DFT results

transition-state theory on HSE06-D3(BJ)//r²SCAN+rVV10 gives the etch step (*O)3SiF + PF5(g) → (*O)2SiF2 + *OPF4 (PF5 breaking the Si-O back bond) on amorphous SiO2 surface with a coverage of 4.1 OH/nm² (central Si with r(Si–F) = 1.58 Å and r(Si–O) = 1.60, 1.61, 1.63 Å before reaction, scissile bond 1.60 Å, A_cell = 1.45 nm²) (remark: r2SCAN+rVV10 missed its lab check on barriers; one patch of a glass that a learned potential made; one site of one small amorphous model; the reference surface relaxed to a lower form; the surface is metastable, as it has a lower form) a log10 of the elementary-step rate per free surface site in s⁻¹ from the gas at p = 1 Torr and T = 25 °C of -17.1, a log10 of the elementary-step rate per free surface site in s⁻¹ from the gas at p = 1 Torr and T = 250 °C of -9.9, a log10 of the elementary-step rate per free surface site in s⁻¹ from the gas at p = 1 Torr and T = 600 °C of -5.9, a log10 of the rate constant in s⁻¹ for reaction from the adsorbed state at 25 °C of -12.8, a log10 of the rate constant in s⁻¹ for reaction from the adsorbed state at 250 °C of -2.9 and a log10 of the rate constant in s⁻¹ for reaction from the adsorbed state at 600 °C of 2.4.